Simulation summary

When a Ga atom (bonded to 4 O; 2.34 Å from the defect) at interstitial H (charge +1; as a hydroxyl; nearest metals Ga at 2.3 Å, Ga at 2.5 Å, In at 3.2 Å, Ga at 3.4 Å and In at 3.5 Å) in non-crystalline InGaZnO4 formed by cooling at 270 kelvin per picosecond is calculated with HSE06 on r2SCAN geometries (remark: such values missed their lab check; a learned potential made the glass; includes a lasting rearrangement of the glass), the ⁷¹Ga NMR quadrupolar coupling parameter C_Q is 16.7 MHz.